First-principles data

Q: What does AM05 give for Au₂HgGeTe₄ (space group I4̄2m) (+1% axial strain in the [100] direction)?
A: The density of electronic states g(E) within roughly 0.2 eV on either side of the Fermi level is 0.150 states/eV per atom.